Calculated properties

compound; symmetry; system; functional; remark; substitution energy [eV]
Mg3Cd4S6Se; Cm; As substituting for S (site 2 of 6), 1 in 12; r²SCAN+D3(BJ); doubtful: it includes the strain energy of another functional's geometry; 3.38
Ba2ZnBi2; C2/c; S-on-Bi substitution, 1 out of 12; vdW-DF3-opt2; doubtful: it includes the strain energy of another functional's geometry; -1.18
Ru4RhAl5; P4/mmm; Au-on-Ru substitution (site 1 of 2), 1 out of 16; PBEsol; -; -0.08
KIBr6; C2/m; Rb-on-K substitution, 1 out of 4; PET-OMAD-S (machine-learned potential); -; -0.09
Mg6Sn5Bi; C2/m; Ge substituting for Sn (site 3 of 3), 1 in 10; BEEF-vdW; doubtful: it includes the strain energy of another functional's geometry; 0.20
Hf10In3Sb3; P-62m; Zn-on-In substitution, 1 out of 6; PBEsol; -; -0.02
Pb8S5Se3; Pm; As-on-S substitution (site 2 of 5), 1 out of 10; HSE06; doubtful: it includes the strain energy of another functional's geometry; 1.79
Ba2Au; I41/amd; Zn-on-Au substitution, 1 out of 8; PET-OMat-S (machine-learned potential); -; 1.44
Sc3Fe8Ga; Cm; Co-on-Fe substitution (site 1 of 4), 1 out of 24; r2SCAN; -; -0.43
NiAu2In; P4/mmm; Cu substituting for Au, 1 in 16; LDA; doubtful: it includes the strain energy of another functional's geometry; 0.13
Nb5Si3; Fmmm; Hf substituting for Nb (4-fold site), 1 in 20; LDA; doubtful: it includes the strain energy of another functional's geometry; -0.15
TlCuHfS3; Cmcm; Br-on-S substitution (3-fold site), 1 out of 18; HSE06; doubtful; 0.95
NaInP; C2/m; Si-on-P substitution, 1 out of 12; PBEsol; doubtful; 1.44
Hf2CN; Pmm2; O substituting for N (site 3 of 4), 1 in 8; MACE-MPA-0 (machine-learned potential); -; -1.41
ScHfPd6; P4/mmm; Ni-on-Pd substitution (next to 4 Hf and 8 Pd), 1 out of 24; r²SCAN+rVV10; -; 0.73
Y8BTe4Se3; R-3m; S-on-Te substitution (site 1 of 2), 1 out of 8; PBEsol; -; -0.14
pyrochlore In2Ge2O7; -; Ru-on-Ge substitution, 1 out of 8; PBEsol; -; 2.66
zinc-blende HgTe; -; P-on-Te substitution, 1 out of 16; LDA; -; 0.78
La2MoO6; P21/c; Cr-on-Mo substitution, 1 out of 4; r²SCAN+rVV10; -; 2.41
Cd3ZnSe4; P-43m; Li substituting for Zn, 1 in 4; PBEsol; -; 0.12
Ti3Cu4Al2; P-3m1; Cd-on-Al substitution, 1 out of 8; SevenNet-l3i5 (machine-learned potential); -; 0.90
Pb7SnS8; P4/mmm; P-on-S substitution (site 3 of 4), 1 out of 16; r²SCAN+rVV10; doubtful; 1.93
BaSrRhGe; R3m; Mg substituting for Sr, 1 in 7; HSE06; -; 0.59
Ca4PdO6; R-3c; La-on-Ca substitution (6-fold site), 1 out of 16; PBEsol; -; 0.13